Al(CH3)3 adsorbed on Al/Rh-terminated RhAl(110) precovered with 11.9 F per nm², 1.01 nm² cell
functional: rev-vdW-DF2
remark: the surface itself rearranges; the layer rearranges into a lower form than its reference; an adsorbed state may be short-lived; it may split as it lands; the layer has a lower arrangement that the search missed; may include a further rebuilding of the surface
shortest interfacial Al–Rh bond, adsorbate Al to surface Rh: 2.92 angstrom
shortest aluminum-aluminum bond from adsorbate to surface: 2.97 angstrom
shortest interfacial C–Rh bond, adsorbate C to surface Rh: 2.23 angstrom
max. Al-C bond length (adsorbate): 2.30 angstrom